Simulation summary

Task: estimate the LAK on r²SCAN geometries result for a Ga atom (bonded to 4 O; 3.03 Å from the defect) at interstitial H (charge -1; as a hydroxyl; nearest metals Ga at 2.4 Å, Zn at 2.4 Å, Zn at 2.5 Å, Ga at 3.0 Å and Ga at 3.4 Å) in amorphous gallium-zinc oxide (2:1 Ga:Zn) (remark: such values missed their lab check; a learned potential made the glass; metals trap two of the electrons; includes a lasting rearrangement of the glass).
Answer: ⁷¹Ga NMR quadrupolar coupling parameter C_Q -10.0 MHz

Task: estimate the DFT-r2SCAN result for a Ga atom (bonded to 4 O; 2.43 Å from the defect) at interstitial H (charge -1; as a hydroxyl; nearest metals Ga at 2.4 Å, Ga at 2.5 Å, Ga at 2.8 Å, Ga at 3.0 Å and Ga at 3.2 Å) in amorphous gallium-zinc oxide (5:1 Ga:Zn) (remark: such values missed their lab check; a learned potential made the glass; metals trap two of the electrons; includes a lasting rearrangement of the glass).
Answer: ⁷¹Ga NMR quadrupolar coupling parameter C_Q 18.3 MHz and EFG asymmetry parameter η 0.39

Q: What does r²SCAN with semicore states give for a Ga atom (bonded to 4 O at 1.80 to 1.90 Å) in amorphous indium-gallium oxide (1:5 In:Ga) (defect-free, quenched sample 6) (remark: such values missed their lab check; a learned potential made the glass; the sign means little, as η is near 1)?
A: The ⁷¹Ga NMR quadrupolar coupling parameter C_Q is -20.6 MHz.

Q: What does DFT-r2SCAN give for a Ga atom (bonded to 5 O; 2.98 Å from the defect) at interstitial H (charge +1; as a hydroxyl; nearest metals Ga at 2.3 Å, Ga at 2.5 Å, Ga at 2.6 Å, In at 2.8 Å and In at 2.9 Å) in amorphous In-Ga oxide (In:Ga = 1:2) (remark: such values missed their lab check; a learned potential made the glass)?
A: The ⁷¹Ga NMR quadrupolar coupling parameter C_Q is 14.7 MHz and the EFG asymmetry parameter η is 0.27.

Q: What does HSE06 on r²SCAN geometries give for a Ga atom (bonded to 4 O; 3.82 Å from the defect) at an O vacancy holding one H (charge +1; as H on metal; the missing O was bonded to 3 Ga; nearest metals Ga at 1.9 Å, Ga at 2.4 Å, Ga at 2.8 Å, Zn at 2.9 Å and Zn at 3.4 Å) in amorphous gallium-zinc oxide (1:1 Ga:Zn) (remark: such values missed their lab check; a learned potential made the glass)?
A: The ⁷¹Ga NMR quadrupolar coupling parameter C_Q is 24.8 MHz.